Simulation summary

| Formula | Space group | Case | Method | Remark | Result |
|---|---|---|---|---|---|
| As3N5 | Imm2 | - | GLLB-SC | - | direction-averaged hole mass m_h (harmonic mean) 1.600 mₑ |
| ordered HfS1.5Se0.5 | Cm | - | rVV10 | - | direction-averaged hole mass m_h (harmonic mean) 0.418 mₑ; Voigt–Reuss–Hill shear modulus 24.59 GPa; modulus of elasticity (Hill average) 60.90 GPa; Poisson's ratio ν_H in the Hill approximation 0.238 |
| Ge4NF4Cl | Cm | 2D sheet, 1L | rVV10 | doubtful | direction-averaged hole mass m_h (harmonic mean) 2.073 mₑ |
| MgCdZn2O4 | I-42m | - | WC | - | direction-averaged hole mass m_h (harmonic mean) 0.509 mₑ; Voigt–Reuss–Hill shear modulus 30.71 GPa; modulus of elasticity (Hill average) 85.46 GPa; Γ-point frequency of the computational cell's topmost phonon branch 558.4 1/cm; energy of mixing ΔE_mix (reference states: CdZnO2 and MgZnO2, both in space group P-4m2) -0.829 meV per atom; Poisson's ratio ν_H in the Hill approximation 0.392 |